## sphalerite zinc(II) selenide, F-for-Se substitution (F_Se), off-centre F configuration, q = +1, n_def = 1 × 10^20 cm^-3, phonon–electron scattering omitted
r²SCAN + T-matrix and Boltzmann transport results
remark: this method missed its lab check on dopants that give free carriers; the defect's scattering is probably a little low; rough, as a distortion around the defect is nearly unstable
mean inverse phonon lifetime at 0.5 THz from defect-induced force-constant changes alone: 0.73 ns⁻¹
mean inverse phonon lifetime at 1 THz from defect-induced force-constant changes alone: 88 ns⁻¹
mean inverse phonon lifetime at 1.5 THz from defect-induced force-constant changes alone: 75 ns⁻¹
mean inverse phonon lifetime at 2 THz from defect-induced force-constant changes alone: 54 ns⁻¹
mean inverse phonon lifetime at 3 THz from defect-induced force-constant changes alone: 59 ns⁻¹

## indium gallium zinc oxide (ZnInGaO₄) (R3m, rhombohedral), Fe-for-Zn substitution (Fe_Zn), ordered configuration, +1 charge state, 5 unpaired spins, carrier scattering excluded, defect density 1e20 cm⁻³
HSE06 (partly with r²SCAN force constants) + T-matrix and Boltzmann transport results
remark: the same calculation in r2SCAN missed its lab check on dopants that give free carriers; the defect's scattering is probably a little low; leaves out scattering by the defect's spin or reorientation; the real, disordered material conducts heat much less well
mean inverse phonon lifetime at 0.5 THz from defect-induced force-constant changes alone: 0.0022 ns⁻¹
mean inverse phonon lifetime at 1.5 THz from defect-induced force-constant changes alone: 0.37 ns⁻¹

## alpha-Al2O3 (R-3c), interstitial Cu, charge +2, 1 unpaired electron, no free-carrier scattering, 1e20 defects/cm³
HSE06 (partly with r²SCAN force constants) + T-matrix and Boltzmann transport results
remark: the same calculation in r2SCAN missed its lab check on dopants that give free carriers; the defect's scattering is probably a little low; leaves out scattering by the defect's spin or reorientation
mean inverse phonon lifetime at 2 THz from defect-induced force-constant changes alone: 3.2 ns⁻¹
mean inverse phonon lifetime at 3 THz from defect-induced force-constant changes alone: 20 ns⁻¹
mean inverse phonon lifetime at 4 THz from defect-induced force-constant changes alone: 75 ns⁻¹
mean inverse phonon lifetime at 6 THz from defect-induced force-constant changes alone: 190 ns⁻¹
mean inverse phonon lifetime at 8 THz from defect-induced force-constant changes alone: 200 ns⁻¹
mean inverse phonon lifetime at 12 THz from defect-induced force-constant changes alone: 200 ns⁻¹

## B4 OZn, K substituting for Zn, [defect] = 1×10²⁰ cm⁻³, q = -1, ignoring scattering from mobile carriers
r²SCAN + T-matrix and Boltzmann transport results
remark: this method missed its lab check on dopants that give free carriers; the defect's scattering is probably a little low; the longest shear waves are probably too slow
mean inverse phonon lifetime at 0.5 THz from defect-induced force-constant changes alone: 0.11 ns⁻¹
mean inverse phonon lifetime at 1 THz from defect-induced force-constant changes alone: 1.8 ns⁻¹

## bixbyite indium(III) oxide (Ia3̄, cubic), Au-for-In substitution (Au_In), In(S₆) site, charge q = 0, n_def = 1e20 cm⁻³
PBEsol (partly with r²SCAN force constants) + T-matrix and Boltzmann transport results
remark: the same calculation in r2SCAN missed its lab check
mean inverse phonon lifetime at 0.5 THz from defect-induced force-constant changes alone: 0.032 ns⁻¹
mean inverse phonon lifetime at 1 THz from defect-induced force-constant changes alone: 0.42 ns⁻¹
mean inverse phonon lifetime at 1.5 THz from defect-induced force-constant changes alone: 1.8 ns⁻¹
mean inverse phonon lifetime at 2 THz from defect-induced force-constant changes alone: 5.8 ns⁻¹
mean inverse phonon lifetime at 3 THz from defect-induced force-constant changes alone: 30 ns⁻¹
mean inverse phonon lifetime at 4 THz from defect-induced force-constant changes alone: 45 ns⁻¹

## zinc-blende gallium(III) arsenide (F4̄3m, cubic), Ti-for-Ga substitution (Ti_Ga), charge state -1, 2 unpaired electrons, free-carrier scattering neglected, defect concentration 1 × 10²⁰ cm⁻³
r²SCAN + T-matrix and Boltzmann transport results
remark: this method missed its lab check on dopants that give free carriers; the defect's scattering is probably a little low; leaves out scattering by the defect's spin or reorientation
mean inverse phonon lifetime at 0.5 THz from defect-induced force-constant changes alone: 0.044 ns⁻¹
mean inverse phonon lifetime at 1 THz from defect-induced force-constant changes alone: 0.88 ns⁻¹
mean inverse phonon lifetime at 1.5 THz from defect-induced force-constant changes alone: 8.1 ns⁻¹
mean inverse phonon lifetime at 2 THz from defect-induced force-constant changes alone: 47 ns⁻¹
mean inverse phonon lifetime at 3 THz from defect-induced force-constant changes alone: 28 ns⁻¹
mean inverse phonon lifetime at 4 THz from defect-induced force-constant changes alone: 2.3 ns⁻¹